Crystal, Symmetry, Functional, Result
NaNpTiO5, C2/c, r2SCAN shifted to the HSE06 gap, RI (long-wavelength limit) 1.93; electronic dielectric constant 3.74; index of refraction n for 589 nm light 2.00; optical birefringence (λ → ∞) 0.117; birefringence (λ = 589 nm) 0.162; reciprocal dispersive power 16
C2H14CuF8N2O4V2, "P-1, #2", r2SCAN+U+rVV10, unsigned quadrupole coupling constant (QCC) of Cu 104 MHz; highest Cu NQR frequency 52.8 MHz; principal component of the electric field gradient at the vanadium site 3.40 ×10²¹ V/m²; EFG asymmetry (V) 0.40; unsigned quadrupole coupling constant (QCC) of V 4.28 MHz; highest V NQR frequency 0.902 MHz